Formula & Symmetry & Method & Directionally averaged hole effective mass (harmonic mean) [m_e] \\
\hline
GeCd2Zn3O6 & R3, no. 146 & DFT-PBEsol & 0.698 \\